Computed values

compound & case & functional & d_min(O_molecule–Cu_surface) [Å] & vertical distance of the precursor's Ru above the undisturbed layer's highest heavy atom [Å] & Bader charge of the adsorbate [e] \\
\hline
bare Cu(111) surface & RuO4 adsorbed on a full inhibitor layer of HCOOH (bound by HCOOH → CHO2* + ½ H2; 6.7 per nm²), less one molecule per cell,, 1.48 nm² surface unit cell & r2SCAN+rVV10 & 1.89 & 0.3 & -1.14 \\